At the PBEsol+D3 level, iodine(I) bromide (P21/c) shows a lowest zone-centre optic mode frequency (negative when imaginary) of 16.27 cm⁻¹.